With DFT (LDA), we obtain for Li₆GeMoO₈ (No. 3) a calculated widest gap near the Fermi level of 2.188 eV and a calculated gap between filled and empty levels of 2.188 eV.